wurtzite AlN in P63mc, +1% uniaxial strain along [11-20]; revPBE+D3(BJ); effective mass of electrons: 0.37 m_0
HfSe2, sheet; RPBE; effective mass of electrons: 0.32 m_0
GaIn2BP4 in Pm, +1.5% shear strain between [010] and [001]; PBE (remark: doubtful: the gap is so narrow that the bands may be inverted); effective mass of electrons: 0.14 m_0
GaInAl2N4 in P4/mmm, at 8 GPa; GLLB-SC; effective mass of electrons: 0.30 m_0
ZrGeO₄ in #125; LAK; effective mass of electrons: 1.30 m_0
Sn5MgO6 in P4mm; SCAN; effective mass of electrons: 0.37 m_0
4H-SiC, +3% biaxial strain in the (0001) plane, other dimensions held; PBE; effective mass of electrons: 0.34 m_0 [measured: unstrained SiC (4H, P63mc): electron mass = 0.36 m_e (300 K)]
TiHfO₄ in #115, at 3 GPa; PBEsol (remark: doubtful); effective mass of electrons: 1.01 m_0
AlInN₂ in #156, -1.5% uniaxial strain along [0001]; LDA; effective mass of electrons: 0.15 m_0
Zn₂CdMgO₄ in #38, +1.5% uniaxial strain along [010], other dimensions held; r²SCAN+D3(BJ); effective mass of electrons: 0.23 m_0
InSc₃N₄ in #166, -2% biaxial strain in the (0001) plane; PBEsol; effective mass of electrons: 0.39 m_0
AlGa₂BAs₄ in #6, -1.5% uniaxial strain along [100]; PBE; effective mass of electrons: 0.20 m_0
MnCl₂ in #12, +1.5% shear strain between [010] and [100]; LDA (remark: doubtful); effective mass of electrons: 1.84 m_0
Zn₃CdO₄ in #8; PBEsol (remark: doubtful: the gap is so narrow that the bands may be inverted); effective mass of electrons: 0.07 m_0
BaGe₂O₅ in #2; PBEsol; effective mass of electrons: 0.32 m_0
PbNb2O6 in R3, +1% biaxial strain in the (0001) plane; r2SCAN (remark: doubtful); effective mass of electrons: 5.70 m_0
As₂O₂BrI in #99; LDA (remark: doubtful: the gap is so narrow that the bands may be inverted); effective mass of electrons: 0.24 m_0
Al₂TeSe in #160; rSCAN; effective mass of electrons: 0.39 m_0
Al₂CdSe₂Te₂ in #40, C2 order with 50% unlike pairs; PW91; effective mass of electrons: 0.21 m_0
Zn₅S₄Se in #160; LDA; effective mass of electrons: 0.17 m_0
TiHfMgBaO₆ in #47; PBEsol; effective mass of electrons: 0.48 m_0
Al₂Ga₃InP₆ in #8; PBEsol; effective mass of electrons: 0.12 m_0
MgS in #186, -1% biaxial strain in the (0001) plane; PBE+D3(BJ); effective mass of electrons: 0.26 m_0
Al₂GaScSe₆ in #146; r2SCAN; effective mass of electrons: 0.41 m_0